Computed values

Within DFT-PBEsol, the (111) surface of Te (Pm-3m) (14.5 Å film) (remark: doubtful) is found to have a DOS within ~0.2 eV of E<sub>F</sub> of 0.522 states/eV per atom.

W<sub>9</sub>Ge<sub>6</sub>Si<sub>10</sub>Sb<sub>2</sub> (Cm) (close pair) was studied in PET-MAD-S 1.6 (machine-learned potential), where its defect pairing energy (negative when pairing is favourable) equals -0.194 eV.

RuNi<sub>3</sub>Si<sub>8</sub> (Pm-3m) was studied in PET-OMat-S (machine-learned potential), where its K<sub>0</sub> equals 156 GPa.

Within MACE-MPA-0 (machine-learned potential), Ta<sub>2</sub>YLaO<sub>8</sub> (P2) is found to have a transverse acoustic velocity v<sub>T</sub> in polycrystalline form of 2.788 km/s and an elastic Debye temperature θ<sub>D</sub> of 390.3 K.

Within PET-MAD-S 1.6+D3(BJ) (machine-learned potential), a nanosheet of SnSSe (P3m1) (5 layers) is found to have a cleaving energy of 0.32 J/m^2.

Within WC, SnMg<sub>2</sub>SiN<sub>4</sub> (I-4) (remark: doubtful: it includes the strain energy of another functional's geometry) is found to have a formation energy from the elements of -0.96 eV per atom.

Within WC, the (100) surface of ordered In<sub>0.8</sub>Ga<sub>0.2</sub>Sb (Imm2) (6.8 Å film) is found to have a conduction band minimum below the vacuum level of 4.38 eV.

Within DFT-PBE, a neutral vacant Sn site (next to 2 Ge and 2 Si) in SnGe<sub>3</sub>Si<sub>3</sub> (Imm2) (28-atom cell) is found to have an avg. 1NN radial relaxation around the defect (+ outward, − inward) of -0.256 Å and a maximum host-atom displacement Δr<sub>max</sub> of 0.371 Å.

Within DFT (LDA), Fe5Co2 (Fmmm) (under +1.2% of biaxial strain in the (001) plane ({110} on the underlying cubic axes)) is found to have a DOS within ~0.4 eV of E<sub>F</sub> of 1.112 states/eV per atom, a spin polarization around the Fermi energy of -20.06 % and a largest local spin magnetic moment μ<sub>spin</sub> of 2.564 μ_B.

Within PET-MAD-S 1.6 (machine-learned potential), the (100) surface of Ga3AsSb2 (Imm2) (6.3 Å film) is found to have a surface formation energy of 0.60 J/m^2.

Fe2Ni (Cmme) was studied in DFT (LDA), where its DOS within ~0.2 eV of E<sub>F</sub> equals 1.156 states/eV per atom, its spin polarization around the Fermi energy equals 3.82 % and its largest local spin magnetic moment μ<sub>spin</sub> equals 2.237 μ_B.

The (010) surface of Ti<sub>2</sub>W<sub>3</sub>NbC<sub>6</sub> (C2/m) (13.8 Å film) was studied in DFT-PBE, where its DOS within ~0.2 eV of E<sub>F</sub> equals 0.412 states/eV per atom.

ordered In<sub>0.75</sub>Ga<sub>0.25</sub>N (Pm) was studied in GFN1-xTB (tight binding), where its elastic Debye temperature θ<sub>D</sub> equals 309.2 K.

In experiments on AlN (P63mc), the electron affinity is 1.9 eV. Within DFT (LDA), the (110) surface of rock-salt aluminum nitride (7.2 Å film) is found to have a conduction band minimum below the vacuum level of 3.85 eV.

The (010) surface of AlGa5As6 (Cm) (12.2 Å film) was studied in DFT-r2SCAN, where its ionisation energy equals 5.30 eV.

Within DFT (LDA), the (100) surface of rutile-type iridium dioxide (11.4 Å film) is found to have a surface formation energy of 2.75 J/m^2.